Calculated properties

interface model 2 of SiO2 on Si(001), Si dangling bond (backed by three Si, a centre of the Pb family) near the interface, 1.2 Å into the Si from interface 2, total charge 0, reaction: Si-H + H2O → Si-OH + H2
functional: HSE06 + transition-state theory with a kT/h prefactor
remark: one path at one site in one model; a route with other bond changes is lower; not checked against measurements
log10 of the zero-point-corrected forward rate per second (at 125 °C): -9.1
log10 of the zero-point-corrected forward rate per second (at 400 °C): 0.1
log10 of the zero-point-corrected reverse rate per second (at 125 °C): -13.5
log10 of the zero-point-corrected reverse rate per second (at 400 °C): -2.5

a Si dangling bond (backed by two C and one N) near the interface of nitrided SiO2 on 4H-SiC(11-20), 0.6 Å into the 4H-SiC from interface 1, total charge 0, reaction: Si• + H2O → Si-OH + H
functional: RPBE + transition-state theory with a kT/h prefactor
remark: one path at one site in one model; an end point may not be fully relaxed; more than one step, with one saddle converged; not checked against measurements
log10 of the zero-point-corrected forward rate per second (at 125 °C): 4.1
log10 of the zero-point-corrected forward rate per second (at 400 °C): 7.9

Si dangling bond back-bonded to two O atoms and one Si atom near the SiO2/Si0.75Ge0.25(110) interface (Si0.75Ge0.25 strained to Si), 1.4 Å into the amorphous SiO2 from interface 1, total charge 0, reaction: Si• + H2 → Si-H + H
functional: HISS + transition-state theory with a kT/h prefactor
remark: one path at one site in one model; the released atom ends up bonded, not free; the same calculation in HSE06 missed its lab check
log10 of the zero-point-corrected forward rate per second (at 125 °C): 3.8
log10 of the zero-point-corrected forward rate per second (at 400 °C): 7.7
log10 of the zero-point-corrected reverse rate per second (at 125 °C): 4.3
log10 of the zero-point-corrected reverse rate per second (at 400 °C): 8.1